Computed values

RPBE//r2SCAN+rVV10 run on NH2/NH-terminated β-Si3N4(0001) (6.0 and 6.0 nm⁻², respectively), reaction N-H* + SiBr4 → N-SiBr3* + HBr (first ligand exchange), in-plane supercell area of 1.50 nm² (remark: not checked against measurements; includes a rearrangement after desorption) finished: energy change on desorption of the product molecule (adsorbed → gas) = -0.88 eV
rev-vdW-DF2//r2SCAN+rVV10 run on surface site with coordination number 5 on α-AlF3(01-12), ligand transfer F* + SiHCl(CH3)2 → H* + SiFCl(CH3)2, which hands H to a top Al atom (originally bonded to 5 F), surface area of 1.92 nm² per cell (remark: not checked against measurements; includes a rearrangement after desorption) finished: energy of the desorbed gaseous product relative to its adsorbed state = -0.19 eV
RPBE//r2SCAN+rVV10 run on AlOF (amorphous), ligand transfer F* + SiBr4 → Br* + SiFBr3, which hands Br to a top Al atom (originally bonded to 4 F and 2 O), surface area of 1.39 nm² per cell (remark: not checked against measurements; includes a rearrangement after desorption; one site of one small amorphous model; the starting site has a lower form) finished: energy of the desorbed gaseous product relative to its adsorbed state = -1.34 eV
RPBE//r2SCAN+rVV10 run on amorphous Si2N2O surface bearing 1.7 NH2 groups, 3.4 OH groups and 3.4 NH groups per square nanometer, etch step (*NH)(*O)Si(OH)2 + H2O(g) + H2O(g) → (*NH)Si(OH)3 + *OH + H2O(g) (H2O breaking the Si-O back bond, with a second H2O as the proton's relay; once the site has reacted with 1 H2O), Si site, reactant r(Si-O) = 1.62, 1.63, 1.66 Å and r(Si-N) = 1.71 Å, rupture of the 1.66 Å bond, A_cell = 1.18 nm² (remark: not checked against measurements; a better way to the gas may need less; its edge-sharing tetrahedra may be unusually reactive; one patch of a glass that a learned potential made; one site of one small amorphous model; the surface is metastable, as it has a lower form) finished: energy required to desorb the volatile reaction product = 0.18 eV
rev-vdW-DF2//r2SCAN+rVV10 run on α-Al2O3 (1-102) surface without adsorbates, etch step *OH + *OH → *O + H2O(g) (H2O forming from OH and a neighbouring OH; once the site has reacted with 2 HCl), simulation cell of 1.22 nm² (remark: not checked against measurements; a better way to the gas may need less) finished: energy required to desorb the volatile reaction product = 2.32 eV
rev-vdW-DF2//r2SCAN+rVV10 run on beta-Ga2O3(010) bearing 5.8 terminal OH/nm² and 5.8 bridging OH/nm², etch step *Ga + *OH + HBr(g) → *Ga-Br + H2O(g) (HBr turning OH into H2O), simulation cell of 1.37 nm² (remark: not checked against measurements; a better way to the gas may need less) finished: energy required to desorb the volatile reaction product = 1.22 eV
RPBE//r2SCAN+rVV10 run on GaN(0001), with three Cl for every four top Ga atoms, ligand transfer Cl* + Hhfac → hfac* + HCl, which hands hfac to a top Ga atom (originally bonded to 3 N and 2 Cl), 1.05 nm² cell (remark: not checked against measurements; includes a rearrangement after desorption; other bonds change too; the polar slab has an unscreened field) finished: energy of the desorbed gaseous product relative to its adsorbed state = -1.03 eV
r2SCAN+rVV10 run on hydrogen-terminated 4H-SiC(0001) with one Si-H bond per top-layer Si atom, etch step (*C)3Si• + ClF3(g) → (*C)3SiF + ClF2(g) (the dangling bond taking F from ClF3), simulation cell of 0.98 nm² (remark: not checked against measurements; a state is metallic, and so sensitive to the k-mesh; a structure isn't fully relaxed; on the hexagonally stacked one of this polytype's two terraces) finished: energy required to desorb the volatile reaction product = 0.30 eV